Simulation summary

DD-RSH-CAM predicts that Mg-site W in MgAl2O4 spinel (remark: spin-orbit coupling matters here, and is left out; less sure for a partly filled d or f shell; the host's gap may be too wide) has a transition level above valence band (+1/0) of 6.76 eV, a transition level below conduction band (+1/0) of 2.48 eV, a transition level above valence band (0/-2) of 7.93 eV and a transition level below conduction band (0/-2) of 1.31 eV.
G0W0@r2SCAN + r2SCAN relaxation energies predicts that Hf-site Re in hafnon (HfSiO4) (remark: spin-orbit coupling matters here, and is left out; less sure for a partly filled d or f shell; the carriers may be the host's own; a charge may not be stable; the host's gap may be too narrow; a doubtful quasiparticle; not converged with the cell's size; not checked against measurements) has a transition level above valence band (-2/-3) of 7.24 eV.
HSE06 predicts that a defect pair of Y-site Ca and O-site N in cubic Y2O3 (ground-state configuration in each charge state) (remark: its two charges lie on unlike sites or axes; not checked against measurements) has a transition level above valence band (+1/-1) of 2.16 eV, a pressure coefficient of the transition level's height above the valence band (+1/-1) of 6 meV/GPa and a pressure coefficient of the transition level's depth below the conduction band (+1/-1) of 23 meV/GPa.
HSE06 gives a defect pair of As-site S and an In vacancy defect in CuAu-I ordered In0.5Ga0.5As (ordered alloy, ground-state structure in each charge state) (remark: not checked against measurements) a transition level above valence band (-1/-2) of 0.47 eV, a pressure coefficient of the transition level's height above the valence band (-1/-2) of 5 meV/GPa and a pressure coefficient of the transition level's depth below the conduction band (-1/-2) of 98 meV/GPa.
DD-r2SCAN gives a defect pair of Al-site Y and Al-site Zr in corundum (Al2O3) (ground-state configuration in each charge state) (remark: its two charges lie on unlike sites or axes; not checked against measurements) a transition level above valence band (0/-1) of 8.16 eV, a pressure coefficient of the transition level's height above the valence band (0/-1) of 21 meV/GPa and a pressure coefficient of the transition level's depth below the conduction band (0/-1) of 29 meV/GPa.
r2SCAN with HSE06 band edges predicts that the Ag interstitial in rhombohedral LaAlO3 (R-3c, No. 167) (remark: a lower state may be missing; the guest may have taken a host atom's site; not converged with the cell's size; less sure for a partly filled d or f shell; r2SCAN misplaces the host's 4f levels; the host's gap may be too narrow) has a transition level above valence band (+1/-1) of 4.91 eV and a transition level below conduction band (+1/-1) of 0.41 eV.
HSE06 + a hydrogenic model with r2SCAN's band mass predicts that Al-site Mg in ordered Ga0.875Al0.125As (F-43m, No. 216) (ordered phase of the alloy) (remark: spin-orbit coupling matters here, and is left out; not checked against measurements) has a transition level above valence band (0/-1) of 0.04 eV and a transition level below conduction band (0/-1) of 1.45 eV.
HSE06 predicts that In-site Mo in ordered In0.5Al0.5P (P-4m2, No. 115) (remark: less sure for a partly filled d or f shell) has a transition level above valence band (+1/0) of 1.08 eV, a transition level below conduction band (+1/0) of 1.19 eV, a transition level above valence band (0/-1) of 1.90 eV and a transition level below conduction band (0/-1) of 0.36 eV.
DD-r2SCAN predicts that a defect pair of substitutional C and substitutional C in Ge (overall spin moment 0 μB when the defect charge is 0, 1 μB when it is -1) (remark: the pair isn't bound at some charges) has a transition level above valence band (0/-1) of 0.36 eV and a transition level below conduction band (0/-1) of 0.34 eV.
r2SCAN with HSE06 band edges predicts that Dy-site Re in Dy2O3 (Ia-3, No. 206) (site 8a, first coordination shell 6 × O, average site–O distance 2.28 Å) (remark: spin-orbit coupling matters here, and is left out; less sure for a partly filled d or f shell; the host's gap may be too narrow) has a transition level above valence band (+3/+2) of 1.85 eV, a transition level below conduction band (+3/+2) of 3.60 eV, a transition level above valence band (+2/+1) of 2.34 eV, a transition level below conduction band (+2/+1) of 3.11 eV, a transition level above valence band (+1/0) of 4.40 eV and a transition level below conduction band (+1/0) of 1.05 eV.
HSE06 gives the gold adatom defect on an unsupported 2H-WS2 monolayer with 2% in-plane biaxial tensile strain (remark: such values missed their lab check) a transition level above valence band (+1/0) of 0.45 eV, a transition level below conduction band (+1/0) of 1.43 eV and a transition level relative to the vacuum level (+1/0) of -5.58 eV.
r2SCAN with HSE06 band edges predicts that Ca on B's site in cubic BAs (F-43m) (remark: this method missed its lab check) has a transition level above valence band (0/-1) of 0.82 eV and a transition level below conduction band (0/-1) of 1.01 eV.
HISS predicts that In-site Ir in cubic In2O3 (In site with O coordination number 6 and average bond distance 2.18 Å, supercell moment 3 μB for charge +3, 2 μB for charge +2) (remark: the host itself traps this carrier about as well; this method missed its lab check) has a transition level above valence band (+3/+2) of 0.50 eV and a transition level below conduction band (+3/+2) of 3.04 eV.
DD-r2SCAN predicts that a defect pair of Hf-site Ca and the H interstitial in monoclinic HfO2 (overall spin moment 1 μB when the defect charge is +2, 0 μB when it is +1) (remark: the same atoms are lower as another defect; the host itself traps this carrier about as well) has a transition level above valence band (+2/+1) of 0.74 eV and a transition level below conduction band (+2/+1) of 5.84 eV.
HSE06 gives an adatom of F on the S face of free-standing Janus 2H-WSSe monolayer (remark: such values missed their lab check) a transition level above valence band (+1/0) of 0.79 eV, a transition level below conduction band (+1/0) of 1.45 eV, a transition level relative to the vacuum level (+1/0) of -5.02 eV, a transition level above valence band (0/-1) of 1.37 eV, a transition level below conduction band (0/-1) of 0.87 eV and a transition level relative to the vacuum level (0/-1) of -4.45 eV.
HSE06 predicts that Si on Sn's site in free-standing monolayer SnSe (puckered) (remark: an unsure charge correction; such values missed their lab check) has a transition level above valence band (+2/0) of 0.35 eV, a transition level below conduction band (+2/0) of 1.25 eV and a transition level relative to the vacuum level (+2/0) of -4.42 eV.